Relaxed structures from a DFT study of Mg on Si's site at the Si core of the basal 90° Shockley partial in SiC (P63mc)

They can include metastable forms and reference structures, such as a clean host or a free molecule. Learned potentials proposed many of the starting structures, and made any amorphous part.

The defect in the dipole's cell (C448MgSi447), relaxed in r2SCAN:
896
Lattice="19.5304 -20.1947 -1.4829 17.7455 20.1947 1.5496 0 0 12.3107" pbc="T T T"
C 7.011 -2.977 -0.083
Si 5.331 -2.253 -0.101
C 19.096 -17.971 -0.026
Si 20.895 -17.347 -0.029
C 20.98 -15.452 -0.006
C 15.687 -15.424 -0.001
Si 17.459 -14.803 0.001
Si 22.773 -14.83 -0.001
C 17.499 -12.907 0.019
C 22.813 -12.924 0.024
Si 15.736 -12.273 0.021
Si 21.04 -12.288 0.023
Si 26.388 -12.319 0.045
C 10.428 -10.409 0.027
C 15.737 -10.393 0.037
C 21.052 -10.392 0.04
Si 13.963 -9.776 0.036
Si 19.272 -9.761 0.042
Si 24.619 -9.752 0.047
C 8.648 -7.947 0.006
Si 10.421 -7.353 0.039
C 31.812 -5.331 0.024
Si 6.934 -4.85 -0.032
Si 28.194 -4.592 0.043
C 33.726 -2.811 0
C 28.197 -2.632 0.025
Si 31.949 -2.155 -0.007
C 26.399 -10.402 0.05
C 13.942 -7.897 0.053
C 19.252 -7.863 0.059
C 24.617 -7.834 0.06
C 29.973 -7.834 0.05
Si 15.698 -7.258 0.061
Si 21.024 -7.232 0.062
Si 26.402 -7.186 0.061
C 10.413 -5.505 0.063
C 15.647 -5.373 0.083
C 20.973 -5.339 0.08
C 26.39 -5.264 0.072
Si 12.14 -4.817 0.084
Si 17.395 -4.728 0.086
Si 22.743 -4.696 0.084
C 12.085 -2.932 0.131
C 17.282 -2.835 0.107
C 22.634 -2.798 0.106
Si 15.485 -2.219 0.12
Si 20.803 -2.19 0.105
Si 26.304 -2.111 0.106
C 15.261 -0.334 0.147
C 20.596 -0.304 0.122
Si 18.781 0.323 0.119
Si 24.1 0.405 0.142
Si 10.321 -2.406 0.157
C 26.103 -0.197 0.206
Si 13.431 0.278 0.195
C 9.898 -0.573 0.453
C 8.309 -0.558 1.101
C 4.435 -2.874 1.45
Si 7.89 -2.39 1.442
C 2.927 -0.318 1.417
Si 4.755 0.292 1.369
C 4.935 2.183 1.433
Si 6.776 2.766 1.44
Si 18.242 -17.332 1.519
C 23.655 -15.473 1.534
C 18.328 -15.44 1.536
Si 14.832 -14.774 1.54
Si 20.108 -14.813 1.537
Si 7.766 -7.347 1.539
C 7.779 -5.491 1.522
C 31.029 -2.805 1.544
Si 2.709 -2.213 1.454
Si 34.662 -2.186 1.536
C 34.867 -0.291 1.503
Si 36.673 0.332 1.509
Si 31.431 0.36 1.511
C 31.583 2.267 1.53
Si 33.349 2.879 1.532
Si 28.18 3.055 1.545
C 6.819 4.674 1.495
C 12.207 9.773 1.55
Si 10.43 10.432 1.543
C 15.799 12.308 1.531
C 21.099 12.285 1.535
Si 17.583 12.932 1.529
Si 22.87 12.89 1.536
Si 12.242 12.966 1.526
C 17.642 14.825 1.508
C 22.907 14.766 1.513
Si 14.094 15.484 1.507
Si 19.432 15.453 1.503
C 19.55 17.35 1.473
Si 17.804 17.995 1.476
C 14.857 -12.89 1.557
C 20.15 -12.913 1.558
C 25.487 -12.949 1.577
Si 13.092 -12.266 1.559
Si 18.382 -12.283 1.56
Si 23.711 -12.298 1.568
C 13.089 -10.4 1.573
C 18.389 -10.393 1.577
C 23.725 -10.392 1.582
Si 11.314 -9.801 1.569
Si 16.614 -9.763 1.579
Si 21.943 -9.756 1.583
Si 27.291 -9.753 1.593
C 11.303 -7.94 1.578
C 16.59 -7.873 1.597
C 21.93 -7.85 1.598
C 27.297 -7.826 1.598
Si 13.055 -7.295 1.594
Si 18.354 -7.243 1.601
Si 23.71 -7.212 1.601
Si 29.083 -7.181 1.591
C 13.021 -5.421 1.619
C 18.299 -5.354 1.62
C 23.673 -5.309 1.616
C 29.1 -5.253 1.582
Si 9.542 -4.915 1.603
Si 14.754 -4.751 1.627
Si 20.058 -4.715 1.622
Si 30.938 -4.683 1.568
Si 25.457 -4.648 1.616
C 19.942 -2.821 1.64
C 25.38 -2.735 1.636
Si 18.131 -2.202 1.645
Si 23.517 -2.164 1.641
Si 29.261 -2.071 1.561
C 29.765 -0.321 1.584
C 10.511 2.084 1.648
C 15.944 2.201 1.644
C 21.265 2.23 1.629
C 26.435 2.41 1.644
Si 12.306 2.768 1.645
Si 17.706 2.838 1.631
Si 22.999 2.883 1.635
C 12.238 4.67 1.603
C 17.618 4.725 1.605
C 22.929 4.763 1.601
C 28.171 4.904 1.574
Si 8.626 5.284 1.561
Si 14.022 5.33 1.6
Si 19.382 5.366 1.6
Si 24.672 5.434 1.592
Si 29.948 5.462 1.554
C 8.636 7.215 1.555
C 13.993 7.237 1.577
C 19.341 7.258 1.579
C 24.646 7.303 1.575
C 29.955 7.331 1.569
Si 12.204 7.861 1.569
Si 17.559 7.88 1.576
Si 22.872 7.897 1.576
Si 28.18 7.927 1.57
C 17.551 9.77 1.556
C 22.857 9.769 1.562
Si 15.776 10.406 1.551
Si 21.089 10.399 1.555
Si 26.398 10.385 1.567
C 9.558 -3.085 1.667
C 14.654 -2.858 1.657
Si 12.87 -2.26 1.679
C 17.93 -0.317 1.657
C 23.298 -0.277 1.669
Si 16.113 0.309 1.675
Si 21.453 0.343 1.65
C 12.581 -0.377 1.761
Si 10.707 0.186 1.892
Si 26.695 0.587 1.895
Si 7.49 0.207 2.749
C 5.617 -0.359 2.879
Si 28.899 0.549 2.877
Si 6.934 -4.85 3.046
C 7.01 -2.977 2.995
Si 5.331 -2.253 2.977
C 32.29 -0.268 3.043
Si 2.067 0.32 2.965
C 7.684 2.104 2.969
C 2.237 2.212 2.988
Si 4.052 2.824 2.98
Si 5.928 5.33 3.035
C 14.974 14.838 3.048
C 20.287 14.809 3.047
Si 22.068 15.424 3.043
Si 16.775 15.466 3.044
C 16.891 17.363 3.021
C 19.103 -17.97 3.056
Si 20.898 -17.346 3.051
C 20.982 -15.452 3.073
C 15.688 -15.422 3.075
Si 17.461 -14.801 3.078
Si 22.774 -14.829 3.077
C 17.499 -12.907 3.096
C 22.813 -12.923 3.101
Si 15.736 -12.274 3.098
Si 21.04 -12.288 3.101
Si 26.388 -12.319 3.123
C 10.429 -10.406 3.106
C 15.737 -10.394 3.115
C 21.052 -10.391 3.118
C 26.399 -10.401 3.128
Si 13.964 -9.775 3.115
Si 19.272 -9.76 3.12
Si 24.619 -9.752 3.125
C 8.648 -7.947 3.084
C 13.943 -7.896 3.131
C 19.252 -7.863 3.137
C 24.616 -7.834 3.137
C 29.975 -7.835 3.13
Si 10.421 -7.353 3.117
Si 15.698 -7.257 3.139
Si 21.025 -7.232 3.14
Si 26.4 -7.184 3.138
C 10.413 -5.504 3.14
C 26.386 -5.262 3.148
C 31.818 -5.331 3.114
Si 28.186 -4.586 3.12
C 33.744 -2.819 3.085
C 28.177 -2.626 3.098
Si 31.979 -2.152 3.07
Si 34.056 0.347 3.059
C 34.208 2.24 3.068
C 29.011 2.407 3.071
Si 9.545 2.691 3.139
Si 30.771 2.948 3.068
C 9.528 4.624 3.118
C 14.938 4.708 3.145
C 20.28 4.738 3.141
C 25.545 4.845 3.137
C 30.813 4.824 3.088
Si 11.321 5.294 3.132
Si 16.712 5.353 3.139
Si 22.034 5.385 3.137
Si 27.3 5.489 3.106
C 11.311 7.217 3.11
C 16.673 7.251 3.117
C 21.998 7.27 3.117
C 27.291 7.345 3.112
Si 9.53 7.861 3.094
Si 14.886 7.871 3.113
Si 20.221 7.885 3.115
Si 25.519 7.922 3.114
C 9.537 9.783 3.083
C 14.883 9.769 3.093
C 20.207 9.768 3.097
C 25.509 9.781 3.106
Si 13.105 10.413 3.087
Si 18.438 10.404 3.092
Si 23.737 10.391 3.098
C 13.126 12.323 3.07
C 18.457 12.3 3.071
C 23.738 12.263 3.08
Si 14.918 12.943 3.067
Si 20.233 12.92 3.069
C 15.647 -5.373 3.161
C 20.973 -5.338 3.157
Si 12.14 -4.817 3.162
Si 17.395 -4.727 3.163
Si 22.744 -4.694 3.159
C 12.085 -2.932 3.209
C 17.282 -2.834 3.183
C 22.636 -2.796 3.175
Si 10.321 -2.406 3.234
Si 15.485 -2.219 3.197
Si 20.806 -2.189 3.177
Si 26.253 -2.085 3.192
C 15.261 -0.334 3.223
C 20.604 -0.303 3.185
Si 18.784 0.324 3.188
Si 24.08 0.375 3.247
C 13.249 2.17 3.196
C 18.614 2.215 3.171
C 23.873 2.263 3.178
Si 15.023 2.817 3.179
Si 20.364 2.852 3.166
Si 25.572 2.987 3.173
C 25.873 -0.223 3.341
Si 13.431 0.278 3.272
C 9.898 -0.573 3.53
C 8.309 -0.558 4.179
Si 4.755 0.292 4.447
C 4.434 -2.874 4.528
Si 7.89 -2.39 4.52
Si 2.709 -2.213 4.533
C 2.925 -0.318 4.497
C 29.623 -0.184 4.462
Si 31.422 0.383 4.542
C 4.935 2.183 4.511
Si 6.775 2.766 4.517
C 18.001 19.892 4.531
Si 18.24 -17.334 4.597
C 23.655 -15.473 4.612
C 18.326 -15.441 4.614
Si 14.831 -14.775 4.616
Si 20.107 -14.813 4.615
C 14.856 -12.891 4.634
C 20.15 -12.914 4.636
Si 13.091 -12.268 4.636
Si 18.381 -12.283 4.638
Si 23.711 -12.298 4.646
C 13.088 -10.401 4.65
Si 11.314 -9.8 4.647
Si 7.766 -7.347 4.617
C 7.779 -5.491 4.6
Si 30.926 -4.663 4.645
C 31 -2.761 4.619
Si 34.672 -2.186 4.617
Si 29.212 -2.045 4.596
C 34.896 -0.293 4.599
Si 36.687 0.332 4.597
C 31.588 2.277 4.601
Si 33.36 2.882 4.607
Si 28.17 3.032 4.616
C 6.819 4.674 4.573
C 28.176 4.88 4.631
Si 8.626 5.284 4.639
Si 29.948 5.457 4.628
C 8.636 7.215 4.632
C 29.953 7.327 4.645
Si 12.205 7.861 4.646
Si 28.18 7.932 4.648
C 12.208 9.773 4.628
C 17.551 9.77 4.634
C 22.855 9.771 4.639
Si 10.43 10.432 4.621
Si 15.776 10.406 4.629
Si 21.088 10.4 4.633
Si 26.397 10.386 4.645
C 15.799 12.308 4.61
C 21.098 12.286 4.613
Si 17.583 12.932 4.607
Si 22.87 12.89 4.614
Si 12.244 12.966 4.61
C 17.642 14.824 4.587
C 22.907 14.766 4.59
Si 14.102 15.481 4.588
Si 19.432 15.453 4.581
C 19.552 17.35 4.551
Si 17.806 17.995 4.555
C 25.487 -12.949 4.655
C 18.388 -10.393 4.655
C 23.725 -10.392 4.66
Si 16.614 -9.764 4.657
Si 21.942 -9.757 4.66
Si 27.291 -9.753 4.67
C 11.303 -7.939 4.657
C 16.59 -7.873 4.674
C 21.929 -7.852 4.676
C 27.297 -7.824 4.674
Si 13.055 -7.295 4.672
Si 18.353 -7.243 4.678
Si 23.708 -7.213 4.679
Si 29.082 -7.178 4.667
C 13.021 -5.421 4.697
C 18.298 -5.354 4.697
C 23.667 -5.312 4.693
C 29.095 -5.247 4.658
Si 9.542 -4.915 4.681
Si 14.754 -4.751 4.704
Si 20.057 -4.714 4.699
Si 25.449 -4.651 4.695
C 9.558 -3.085 4.745
C 14.655 -2.858 4.734
C 19.942 -2.819 4.714
C 25.356 -2.75 4.72
Si 18.132 -2.201 4.721
Si 23.496 -2.159 4.722
C 17.932 -0.316 4.731
Si 21.427 0.34 4.734
C 10.512 2.084 4.726
C 15.943 2.201 4.721
C 21.251 2.23 4.709
C 26.43 2.395 4.707
Si 12.306 2.768 4.723
Si 17.705 2.837 4.708
Si 22.986 2.881 4.708
C 12.239 4.67 4.68
C 17.618 4.725 4.682
C 22.921 4.764 4.68
Si 14.022 5.33 4.678
Si 19.381 5.366 4.677
Si 24.661 5.443 4.67
C 13.993 7.237 4.655
C 19.341 7.258 4.657
C 24.64 7.31 4.655
Si 17.56 7.88 4.653
Si 22.868 7.9 4.654
Si 12.87 -2.259 4.757
C 12.582 -0.377 4.839
C 23.226 -0.279 4.758
Si 16.114 0.309 4.75
Si 26.635 0.551 4.939
Si 10.707 0.186 4.969
Si 7.491 0.207 5.827
Si 28.831 0.561 5.927
C 5.618 -0.36 5.957
Si 2.068 0.321 6.049
C 7.684 2.104 6.047
C 19.093 -17.971 6.136
Si 20.893 -17.347 6.13
Si 6.934 -4.85 6.124
C 7.01 -2.977 6.072
Si 5.331 -2.253 6.055
Si 31.965 -2.151 6.148
C 32.241 -0.265 6.095
Si 34.034 0.348 6.125
C 2.237 2.212 6.069
C 34.203 2.239 6.145
C 29.003 2.408 6.139
Si 4.052 2.825 6.059
Si 30.766 2.947 6.14
Si 5.928 5.329 6.113
C 18.456 12.3 6.149
Si 14.92 12.942 6.147
Si 20.232 12.92 6.147
C 14.977 14.837 6.13
C 20.287 14.809 6.125
Si 22.068 15.424 6.121
Si 16.778 15.464 6.124
C 16.897 17.36 6.102
C 20.979 -15.453 6.151
C 15.684 -15.424 6.152
Si 17.458 -14.803 6.155
Si 22.772 -14.83 6.155
C 17.497 -12.908 6.173
C 22.813 -12.924 6.179
Si 15.734 -12.276 6.176
Si 21.039 -12.289 6.178
Si 26.388 -12.319 6.201
C 10.429 -10.409 6.182
C 15.736 -10.395 6.192
C 21.051 -10.393 6.195
C 26.398 -10.401 6.205
Si 13.963 -9.777 6.193
Si 19.272 -9.761 6.197
Si 24.619 -9.752 6.203
C 8.648 -7.947 6.162
C 13.943 -7.897 6.209
C 19.251 -7.864 6.214
C 24.615 -7.835 6.215
C 29.974 -7.833 6.206
Si 10.421 -7.353 6.195
Si 15.698 -7.257 6.216
Si 21.023 -7.233 6.217
Si 26.4 -7.185 6.215
C 10.413 -5.505 6.218
C 15.648 -5.373 6.239
C 20.97 -5.339 6.234
C 26.383 -5.264 6.225
C 31.812 -5.321 6.187
Si 12.14 -4.817 6.24
Si 17.396 -4.727 6.241
Si 22.739 -4.697 6.237
Si 28.18 -4.583 6.19
C 33.733 -2.814 6.159
C 28.165 -2.608 6.16
C 23.863 2.263 6.249
Si 9.545 2.691 6.217
Si 20.357 2.854 6.244
Si 25.563 2.984 6.232
C 9.528 4.624 6.196
C 14.939 4.708 6.223
C 20.277 4.739 6.22
C 25.542 4.843 6.207
C 30.81 4.822 6.163
Si 11.321 5.294 6.21
Si 16.712 5.353 6.217
Si 22.03 5.387 6.214
Si 27.3 5.477 6.175
C 11.311 7.216 6.187
C 16.673 7.25 6.195
C 21.996 7.271 6.196
C 27.293 7.336 6.183
Si 9.53 7.861 6.172
Si 14.886 7.871 6.19
Si 20.22 7.886 6.193
Si 25.519 7.92 6.191
C 9.537 9.783 6.16
C 14.883 9.769 6.171
C 20.207 9.769 6.175
C 25.51 9.779 6.184
Si 13.106 10.412 6.166
Si 18.437 10.405 6.17
Si 23.737 10.391 6.176
C 13.128 12.322 6.151
C 23.738 12.263 6.157
C 12.086 -2.932 6.286
C 17.284 -2.833 6.261
C 22.623 -2.801 6.256
Si 10.321 -2.406 6.312
Si 15.486 -2.218 6.275
Si 20.797 -2.188 6.257
Si 26.226 -2.084 6.262
C 15.264 -0.333 6.301
C 20.579 -0.303 6.269
Si 13.432 0.279 6.35
Si 18.774 0.323 6.269
Si 24.037 0.371 6.311
C 13.249 2.17 6.274
C 18.608 2.215 6.251
Si 15.023 2.817 6.256
C 25.816 -0.229 6.402
C 9.899 -0.573 6.608
C 8.31 -0.558 7.257
C 29.615 -0.203 7.462
Si 4.756 0.292 7.525
C 4.435 -2.874 7.606
Si 7.89 -2.39 7.598
Si 2.71 -2.213 7.612
C 2.929 -0.318 7.576
Si 31.395 0.384 7.609
C 4.936 2.183 7.589
Si 6.776 2.766 7.595
C 19.552 17.35 7.631
Si 17.807 17.996 7.636
C 18.002 19.892 7.62
Si 18.229 -17.336 7.677
C 23.654 -15.473 7.689
C 18.321 -15.443 7.692
Si 14.826 -14.778 7.695
Si 20.104 -14.815 7.693
C 14.854 -12.893 7.712
C 20.148 -12.915 7.713
C 25.487 -12.949 7.732
Si 13.09 -12.27 7.714
Si 18.38 -12.285 7.716
Si 23.71 -12.299 7.723
C 13.088 -10.403 7.727
C 18.388 -10.394 7.733
C 23.724 -10.393 7.737
Si 11.314 -9.803 7.724
Si 16.613 -9.764 7.734
Si 21.941 -9.758 7.738
Si 27.291 -9.753 7.747
C 11.303 -7.941 7.734
Si 7.767 -7.347 7.694
Si 13.055 -7.295 7.749
Si 29.08 -7.18 7.742
C 7.779 -5.492 7.678
C 29.091 -5.248 7.729
Si 30.921 -4.664 7.722
C 30.989 -2.764 7.696
Si 34.657 -2.185 7.696
Si 29.201 -2.056 7.661
C 34.854 -0.29 7.68
Si 36.668 0.333 7.677
C 31.578 2.274 7.673
Si 33.351 2.881 7.684
Si 28.163 3.035 7.688
C 6.819 4.674 7.65
C 28.174 4.88 7.703
Si 8.626 5.284 7.716
Si 24.663 5.439 7.745
Si 29.946 5.456 7.705
C 8.635 7.215 7.71
C 13.993 7.237 7.732
C 19.341 7.258 7.735
C 24.642 7.307 7.733
C 29.953 7.325 7.721
Si 12.205 7.861 7.724
Si 17.559 7.88 7.731
Si 22.869 7.899 7.732
Si 28.179 7.928 7.723
C 12.207 9.773 7.706
C 17.551 9.77 7.712
C 22.856 9.77 7.717
Si 10.43 10.432 7.698
Si 15.776 10.406 7.707
Si 21.088 10.399 7.711
Si 26.398 10.385 7.722
C 15.8 12.308 7.689
C 21.099 12.285 7.69
Si 17.583 12.932 7.686
Si 22.87 12.89 7.691
Si 12.242 12.971 7.685
C 17.643 14.824 7.667
C 22.907 14.766 7.668
Si 14.098 15.484 7.664
Si 19.433 15.453 7.66
C 16.59 -7.873 7.752
C 21.927 -7.853 7.753
C 27.295 -7.826 7.752
Si 18.353 -7.243 7.756
Si 23.705 -7.216 7.756
C 13.021 -5.421 7.775
C 18.298 -5.354 7.776
C 23.663 -5.315 7.771
Si 9.542 -4.915 7.758
Si 14.755 -4.751 7.782
Si 20.057 -4.714 7.778
Si 25.443 -4.66 7.77
C 9.558 -3.085 7.822
C 14.656 -2.858 7.812
C 19.942 -2.819 7.798
C 25.343 -2.759 7.793
Si 12.87 -2.259 7.834
Si 18.131 -2.201 7.802
Si 23.485 -2.164 7.798
C 17.929 -0.315 7.815
C 23.201 -0.283 7.832
Si 16.112 0.309 7.831
Si 21.409 0.34 7.812
C 10.512 2.084 7.804
C 15.943 2.201 7.801
C 21.249 2.231 7.787
C 26.42 2.403 7.765
Si 12.306 2.768 7.801
Si 17.704 2.837 7.788
Si 22.983 2.884 7.779
C 12.239 4.67 7.758
C 17.618 4.725 7.761
C 22.921 4.765 7.757
Si 14.022 5.33 7.756
Si 19.381 5.366 7.756
C 12.582 -0.377 7.916
Si 26.611 0.553 7.941
Si 10.707 0.186 8.047
Si 7.491 0.207 8.905
Si 28.795 0.543 8.921
C 5.619 -0.36 9.035
C 7.011 -2.977 9.15
Si 5.332 -2.253 9.132
Si 2.066 0.32 9.123
C 7.685 2.104 9.124
C 2.235 2.212 9.145
Si 4.051 2.824 9.136
C 19.092 -17.971 9.21
Si 20.892 -17.348 9.206
C 20.979 -15.453 9.228
C 15.678 -15.426 9.232
Si 17.454 -14.805 9.233
Si 22.772 -14.83 9.232
C 8.648 -7.948 9.239
Si 6.934 -4.85 9.202
C 33.717 -2.806 9.237
C 28.141 -2.641 9.22
Si 31.939 -2.148 9.233
C 32.162 -0.256 9.197
Si 33.993 0.351 9.217
C 34.184 2.239 9.227
C 28.994 2.387 9.199
Si 30.752 2.942 9.214
C 30.805 4.817 9.239
Si 5.928 5.329 9.191
Si 9.53 7.861 9.249
C 9.537 9.783 9.238
C 14.882 9.77 9.249
Si 13.105 10.414 9.243
Si 18.438 10.404 9.247
C 13.126 12.326 9.227
C 18.457 12.299 9.227
C 23.739 12.262 9.235
Si 14.919 12.944 9.224
Si 20.233 12.92 9.225
C 14.972 14.841 9.207
C 20.288 14.808 9.203
Si 22.069 15.424 9.199
Si 16.774 15.466 9.201
C 16.887 17.365 9.179
C 17.496 -12.909 9.251
C 22.812 -12.924 9.257
Si 15.735 -12.275 9.254
Si 21.039 -12.289 9.256
Si 26.388 -12.319 9.278
C 10.429 -10.411 9.26
C 15.736 -10.394 9.269
C 21.051 -10.393 9.273
C 26.398 -10.402 9.283
Si 13.963 -9.777 9.27
Si 19.272 -9.761 9.275
Si 24.618 -9.754 9.28
C 13.942 -7.897 9.286
C 19.252 -7.863 9.292
C 24.613 -7.837 9.292
C 29.972 -7.832 9.283
Si 10.421 -7.354 9.272
Si 15.698 -7.257 9.294
Si 21.023 -7.233 9.295
Si 26.397 -7.189 9.294
C 10.413 -5.505 9.296
C 15.647 -5.373 9.316
C 20.972 -5.339 9.313
C 26.377 -5.271 9.302
C 31.808 -5.319 9.265
Si 12.14 -4.817 9.317
Si 17.395 -4.727 9.319
Si 22.741 -4.696 9.317
Si 28.171 -4.597 9.262
C 17.283 -2.834 9.34
C 22.63 -2.798 9.343
Si 20.8 -2.188 9.34
Si 26.225 -2.114 9.324
C 18.611 2.215 9.331
C 23.868 2.266 9.323
Si 9.545 2.691 9.294
Si 15.023 2.817 9.335
Si 20.36 2.853 9.324
Si 25.571 2.985 9.29
C 9.528 4.624 9.274
C 14.938 4.708 9.301
C 20.279 4.738 9.3
C 25.546 4.838 9.286
Si 11.321 5.294 9.287
Si 16.711 5.353 9.296
Si 22.032 5.386 9.293
Si 27.305 5.475 9.253
C 11.311 7.216 9.265
C 16.673 7.251 9.273
C 21.997 7.27 9.274
C 27.293 7.334 9.259
Si 14.885 7.871 9.268
Si 20.22 7.886 9.271
Si 25.521 7.919 9.268
C 20.208 9.768 9.253
C 25.51 9.778 9.262
Si 23.738 10.39 9.254
C 12.086 -2.932 9.364
Si 10.321 -2.407 9.389
Si 15.485 -2.218 9.353
C 15.262 -0.333 9.38
C 20.588 -0.303 9.358
C 25.795 -0.246 9.415
Si 13.432 0.278 9.428
Si 18.776 0.324 9.354
Si 24.009 0.377 9.365
C 13.249 2.17 9.352
C 9.899 -0.573 9.686
C 8.31 -0.558 10.334
C 29.399 -0.245 10.471
Si 4.756 0.292 10.602
C 4.435 -2.874 10.683
Si 7.89 -2.39 10.675
Si 2.71 -2.213 10.688
Si 29.159 -2.072 10.726
C 2.927 -0.318 10.651
C 34.86 -0.292 10.743
Si 36.668 0.332 10.747
Si 31.282 0.408 10.719
C 4.935 2.182 10.666
Si 6.776 2.766 10.673
C 6.819 4.674 10.728
C 17.642 14.825 10.743
C 22.908 14.766 10.746
Si 14.092 15.488 10.742
Si 19.432 15.453 10.737
C 19.55 17.35 10.707
Si 17.804 17.996 10.712
C 17.998 19.891 10.691
Si 18.231 -17.336 10.751
C 23.654 -15.473 10.767
C 18.322 -15.443 10.768
Si 14.828 -14.773 10.776
Si 20.104 -14.815 10.77
C 14.858 -12.888 10.79
C 20.149 -12.915 10.791
C 25.487 -12.949 10.81
Si 13.092 -12.269 10.791
Si 18.38 -12.284 10.793
Si 23.711 -12.299 10.801
C 13.088 -10.402 10.804
C 18.388 -10.394 10.81
C 23.724 -10.393 10.816
Si 11.314 -9.803 10.802
Si 16.613 -9.764 10.812
Si 21.942 -9.757 10.816
Si 27.291 -9.754 10.825
C 11.303 -7.941 10.811
C 16.59 -7.873 10.83
C 21.929 -7.852 10.831
C 27.295 -7.827 10.83
Si 7.767 -7.347 10.772
Si 13.055 -7.295 10.827
Si 18.353 -7.243 10.834
Si 23.708 -7.214 10.834
Si 29.08 -7.18 10.821
C 7.779 -5.492 10.755
C 29.089 -5.249 10.807
Si 9.542 -4.915 10.836
Si 30.916 -4.662 10.8
C 30.971 -2.756 10.775
Si 34.657 -2.185 10.77
C 31.543 2.283 10.763
C 26.442 2.368 10.834
Si 33.33 2.878 10.768
Si 28.202 3.003 10.793
C 12.239 4.67 10.836
C 17.618 4.726 10.839
C 22.926 4.765 10.835
C 28.171 4.866 10.773
Si 8.626 5.284 10.794
Si 14.022 5.33 10.834
Si 19.382 5.367 10.834
Si 24.67 5.436 10.825
Si 29.946 5.448 10.788
C 8.635 7.215 10.787
C 13.993 7.237 10.81
C 19.341 7.258 10.813
C 24.645 7.304 10.811
C 29.952 7.321 10.8
Si 12.204 7.861 10.802
Si 17.559 7.88 10.809
Si 22.871 7.898 10.81
Si 28.181 7.926 10.801
C 12.207 9.773 10.783
C 17.551 9.77 10.79
C 22.857 9.769 10.795
Si 10.43 10.433 10.776
Si 15.776 10.407 10.784
Si 21.089 10.399 10.788
Si 26.398 10.384 10.8
C 15.8 12.308 10.765
C 21.099 12.285 10.768
Si 17.583 12.933 10.762
Si 22.871 12.89 10.769
Si 12.241 12.972 10.763
C 13.021 -5.422 10.852
C 18.298 -5.354 10.854
C 23.67 -5.311 10.851
Si 14.754 -4.751 10.86
Si 20.057 -4.715 10.856
Si 25.453 -4.655 10.854
C 9.558 -3.085 10.9
C 14.655 -2.858 10.89
C 19.941 -2.82 10.876
C 25.371 -2.744 10.885
Si 12.87 -2.259 10.912
Si 18.131 -2.202 10.88
Si 23.504 -2.164 10.884
C 17.93 -0.316 10.894
C 23.253 -0.276 10.927
Si 16.112 0.309 10.91
Si 21.431 0.341 10.9
Si 26.474 0.557 10.885
C 10.512 2.084 10.881
C 15.944 2.201 10.879
C 21.26 2.231 10.867
Si 12.306 2.768 10.879
Si 17.705 2.838 10.866
Si 22.994 2.887 10.859
C 12.581 -0.377 10.994
Si 10.707 0.186 11.125
Si 7.491 0.207 11.982
C 5.618 -0.36 12.112
C 32.187 -0.264 12.237
Si 2.066 0.32 12.198
C 7.684 2.104 12.202
C 2.236 2.212 12.221
Si 4.051 2.824 12.213
Si 34.002 0.349 12.271
Mg 28.767 0.44 12.324
C 34.188 2.238 12.297
C 28.977 2.493 12.334
Si 30.725 2.945 12.322
C 30.816 4.83 12.326
Si 5.928 5.329 12.268
Si 27.315 5.471 12.333
C 11.311 7.216 12.342
C 27.296 7.332 12.337
Si 9.53 7.861 12.327
Si 14.885 7.871 12.346
Si 20.221 7.885 12.349
Si 25.524 7.918 12.345
C 9.537 9.783 12.315
C 14.883 9.769 12.326
C 20.208 9.768 12.33
C 25.511 9.777 12.339
Si 13.105 10.412 12.319
Si 18.438 10.404 12.325
Si 23.738 10.389 12.331
C 13.127 12.322 12.302
C 18.457 12.3 12.304
C 23.739 12.262 12.313
Si 14.918 12.944 12.3
Si 20.233 12.92 12.302
C 14.972 14.841 12.281
C 20.288 14.808 12.28
Si 22.068 15.424 12.276
Si 16.774 15.466 12.277
C 16.887 17.364 12.254
C 13.249 2.17 12.43
C 18.615 2.215 12.408
C 23.889 2.272 12.402
Si 9.545 2.691 12.372
Si 15.023 2.817 12.412
Si 20.365 2.854 12.401
Si 25.595 2.974 12.408
C 9.528 4.624 12.351
C 14.938 4.708 12.378
C 20.281 4.738 12.376
C 25.558 4.829 12.359
Si 11.321 5.294 12.365
Si 16.711 5.353 12.373
Si 22.034 5.385 12.371
C 16.673 7.251 12.351
C 21.998 7.269 12.352
C 17.999 19.891 13.764
